First-principles data

crystal  symmetry  theory  energy of formation [eV/atom]
PbSr3S4  P4/mmm  DFT (r2SCAN)  -2.04